Simulation summary

Q: What does rev-vdW-DF2 give for an adlayer of PhEt on Mo(110) (1.75 nm² cell, PhEt: ethylbenzene) (remark: not checked against measurements)?
A: The average adsorption energy per adsorbate at a coverage of 0.6 nm⁻² (negative if bound) is -2.73 eV, the average adsorption energy per adsorbate at a coverage of 1.1 nm⁻² (negative if bound) is -2.69 eV, the average adsorption energy per adsorbate at a coverage of 1.7 nm⁻² (negative if bound) is -2.63 eV and the average adsorption energy per adsorbate at a coverage of 2.3 nm⁻² (negative if bound) is -2.51 eV.

Task: estimate the r2SCAN+rVV10//rev-vdW-DF2 result for an adlayer of NH3 on Co(0001) (0.85 nm² cell) (remark: not checked against measurements).
Answer: average adsorption energy per adsorbate at a coverage of 1.2 nm⁻² (negative if bound) -0.97 eV, average adsorption energy per adsorbate at a coverage of 2.4 nm⁻² (negative if bound) -0.86 eV, average adsorption energy per adsorbate at a coverage of 3.5 nm⁻² (negative if bound) -0.78 eV, average adsorption energy per adsorbate at a coverage of 4.7 nm⁻² (negative if bound) -0.67 eV and average adsorption energy per adsorbate at a coverage of 5.9 nm⁻² (negative if bound) -0.57 eV